vacancy-ordered double perovskite TiCs<sub>2</sub>Cl<sub>6</sub>, external pressure of 4.5 GPa
functional: DFT-PBE
lowest optical phonon at the zone centre (negative if imaginary): 67.57 cm⁻¹

Sc2Ti2O7 [C2/m], +1.5% uniaxial strain along [100], other dimensions held
functional: DFT-PBEsol
lowest optical phonon at the zone centre (negative if imaginary): 104.5 cm⁻¹
mean electronic relative permittivity: 4.668
long-wavelength refractive index (mean over directions): 2.161

InGaPAs [P3m1], +1% biaxial strain in the (11-20) plane
functional: PET-OMat-S+D3(BJ) (machine-learned potential)
lowest optical phonon at the zone centre (negative if imaginary): 49.00 cm⁻¹

ordered Sn<sub>0.25</sub>Si<sub>0.75</sub>C [Pmm2]
functional: PET-MAD-S 1.6 (machine-learned potential)
lowest optical phonon at the zone centre (negative if imaginary): 172.2 cm⁻¹

YNbO4 [P-4m2]
functional: DFT-PBEsol
lowest optical phonon at the zone centre (negative if imaginary): -191.7 cm⁻¹
mean electronic relative permittivity: 6.691
long-wavelength refractive index (mean over directions): 2.587
birefringence (extraordinary less ordinary index): -0.392

Cd<sub>3</sub>F<sub>2</sub>Br<sub>4</sub> [I4/mmm]
functional: DFT (LDA)
remark: doubtful
lowest optical phonon at the zone centre (negative if imaginary): -31.90 cm⁻¹

Hf2CN [R-3m]
functional: SevenNet-l3i5 (machine-learned potential)
lowest optical phonon at the zone centre (negative if imaginary): 104.7 cm⁻¹

Hf<sub>2</sub>BaSrO<sub>6</sub> [P4/mmm], +1.6% (110) biaxial strain
functional: CHGNet 0.3.0 (machine-learned potential)
lowest optical phonon at the zone centre (negative if imaginary): 18.29 cm⁻¹

PdCo<sub>2</sub>Ti [P4mm]
functional: DFT-PBE
lowest optical phonon at the zone centre (negative if imaginary): 108.6 cm⁻¹

2H-WS<sub>2</sub>
functional: DFT (LDA)
lowest optical phonon at the zone centre (negative if imaginary): 28.57 cm⁻¹

MoS2, sheet, +0.8% uniaxial strain in its plane, at right angles to a shortest lattice vector
functional: GFN1-xTB (tight binding)
lowest optical phonon at the zone centre (negative if imaginary): 239.4 cm⁻¹

1T-NbSe<sub>2</sub>
functional: PBE+D3(BJ)
lowest optical phonon at the zone centre (negative if imaginary): 149.8 cm⁻¹

TiSi [Cmmm], -1% biaxial strain in the (010) plane
functional: DFT-PBE
lowest optical phonon at the zone centre (negative if imaginary): 111.2 cm⁻¹

TiZrBa<sub>2</sub>O<sub>6</sub> [Fm-3m], uniaxially strained by +1% along [110]
functional: DFT-PBEsol
lowest optical phonon at the zone centre (negative if imaginary): 100.1 cm⁻¹

Ga<sub>5</sub>InP<sub>3</sub>As<sub>3</sub> [Pm]
functional: MACE-MPA-0 (machine-learned potential)
lowest optical phonon at the zone centre (negative if imaginary): 56.00 cm⁻¹

ordered CdS<sub>0.5</sub>Se<sub>0.5</sub> [P3m1], external pressure of 1.5 GPa
functional: SevenNet-l3i5 (machine-learned potential)
lowest optical phonon at the zone centre (negative if imaginary): 35.42 cm⁻¹

AlScIn<sub>2</sub>N<sub>4</sub> [P3m1]
functional: PET-MAD-S 1.6 (machine-learned potential)
lowest optical phonon at the zone centre (negative if imaginary): 74.51 cm⁻¹

monoclinic InSe
functional: revPBE+D3(BJ)
lowest optical phonon at the zone centre (negative if imaginary): 40.21 cm⁻¹

CdPtLi<sub>2</sub> [F-43m]
functional: DFT-PBE
lowest optical phonon at the zone centre (negative if imaginary): 122.5 cm⁻¹

TaTiN<sub>2</sub>O [Fmmm]
functional: MACE-MPA-0 (machine-learned potential)
lowest optical phonon at the zone centre (negative if imaginary): -319.5 cm⁻¹

In<sub>8</sub>AuSb [C222]
functional: DFT-PBEsol
lowest optical phonon at the zone centre (negative if imaginary): 25.22 cm⁻¹

paraelectric NbLiO<sub>3</sub>
functional: DFT-PBE
lowest optical phonon at the zone centre (negative if imaginary): -212.7 cm⁻¹

2H-WSe<sub>2</sub>, -1% (0001) biaxial strain
functional: PBE+D3(BJ)
lowest optical phonon at the zone centre (negative if imaginary): 27.29 cm⁻¹

Al2PAs [R3m]
functional: GFN1-xTB (tight binding)
lowest optical phonon at the zone centre (negative if imaginary): 66.89 cm⁻¹